Simulation summary

PET-OMAD-S (machine-learned potential) gives Sb substituting for Ge (next to 2 Ni and 1 Pt) in Zr2PtNiGe4 (space group Pm) (1 in 16) a substitution energy of 0.3 eV. HISS gives a neutral Cr vacancy (site 2 of 2) in CaCr2HfO6 (space group R3) (40-atom cell) (remark: doubtful) a calculated maximum gap around the Fermi energy of 3.646 eV. HSE06 predicts that hexagonal Y₂ZrIr₃ (space group #194) has a density of electronic states g(E) within roughly 0.4 eV on either side of the Fermi level of 0.459 states/eV per atom. r2SCAN predicts that a monoclinic scandium oxyfluoride(010) slab (10.2 Å thin film) has an ionization energy of 3.9 eV.